Calculated properties

According to r²SCAN, ordered HfSe₀.₅Te₁.₅ [P3m1] has a D(E) averaged from about 0.2 eV below to about 0.2 eV above E_F of 0.168 states/eV per atom. At the r²SCAN+rVV10 level, Ga2TeSe [R3m] (remark: doubtful: it includes the strain energy of another functional's geometry) shows an E_form of -0.51 eV/atom.